Compound	Space group	Theory	Remark	Energy relative to the composition-weighted average of MgCd₃O₄ and MgZn₃O₄ in their Pmmm forms [meV/atom]
CdMgO₄Zn₂	Pmmm	DFT-HSE06	doubtful: it includes the strain energy of another functional's geometry	34.67